Task: estimate the HSE06 ΔSCF on r2SCAN+rVV10 geometries result for an Al atom (in AlBr2; bonded to 2 Br, and to 3 O of the surface) of the adsorbed product of the step O-H* + AlBr3 → O-AlBr2* + HBr on hydroxylated (0001) surface of α-Al$_2$O$_3$ with a bridging OH density of 15.3 nm⁻² (coverage 0.73 per nm²) (remark: not checked against measurements; the product may have lower forms).
Answer: Al 2p3/2 BE shift from Al with 3 bonded Br neighbors in AlBr$_3$ vapor -3.70 eV

Task: estimate the r2SCAN ΔSCF on r2SCAN+rVV10 geometries result for an Al atom (in AlCl2; bonded to 2 Cl, and to 2 O of the surface) of reacted AlCl3 (split into AlCl2 (on O and Zn) and Cl (on Zn)) on hydroxylated (0001) surface of wurtzite ZnO with 5.6 bridging OH groups per nm² (coverage 0.92 per nm²) (remark: not checked against measurements; the slab has an unscreened polarization field; other products may be lower).
Answer: Al 2p3/2 BE shift from Al with 3 bonded Cl neighbors in AlCl$_3$ vapor -4.72 eV, Al 2p3/2 BE shift, initial-state part (reference: Al bonded to 3 Cl in gas-phase AlCl$_3$) -3.62 eV and final-state contribution to the Al 2p3/2 core-level shift relative to Al bonded to 3 Cl in gas-phase AlCl$_3$ -1.10 eV

Task: estimate the PBEsol ΔSCF on r2SCAN+rVV10 geometries result for an Al atom (bonded to 3 C, and to O of the surface) of intact adsorbed AlMe3 on amorphous HfO$_2$ with 6.7 F atoms/nm² (coverage 0.84 per nm²) (remark: not checked against measurements; one small patch, and a learned potential made the glass; the surface is metastable, as it has a lower form).
Answer: XPS chemical shift of Al 2p3/2 with respect to Al bound to 3 C in gaseous trimethylaluminium -1.16 eV

Q: What does RPBE ΔSCF on r2SCAN+rVV10 geometries give for an Al atom (in C4H10AlO; bonded to O and C, and to 2 W of the surface) of the adsorbed product of the step AlMe2(OiPr) → AlMe(OiPr)* + Me* on bare W(110) (coverage 0.88 per nm²) (remark: not checked against measurements; the product may have lower forms)?
A: The core-level Al 2p3/2 binding-energy shift (relative to Al bonded to O and 2 C in gaseous AlMe2(OiPr), after adding the adsorbate-free surface's work function) is -1.93 eV.